[LAK on r2SCAN geometries] amorphous InGaZnO_x (In/Ga/Zn molar ratio 1/4/1), O atom (bonded to 2 In and 1 Ga; 3.56 Å from the defect) at an O vacancy (charge +2; the missing O was bonded to 2 In and 1 Ga; nearest metals Ga at 2.2 Å, In at 2.5 Å, In at 2.6 Å, Ga at 3.1 Å and In at 3.4 Å) (remark: such values missed their lab check; a learned potential made the glass): electric quadrupole coupling constant C_Q of the O-17 nucleus = 4.46 MHz